First-principles data

B3LYP-D4/C-PCM with 12 explicit outer waters run on [Pb(C2O4)(OH)(H2O)2]⁻(aq), square pyramidal, singlet, ligand bound by 2 carboxyl O; ligand, in any protonation state: oxalate finished: average Pb–O(carboxyl) bond length = 2.526 Å, average Pb–O(hydroxide) bond length = 2.291 Å, average Pb–OH₂ bond length = 2.724 Å, nHB donated to outer-shell waters = 3, number of H-bonds accepted from outer-shell waters = 7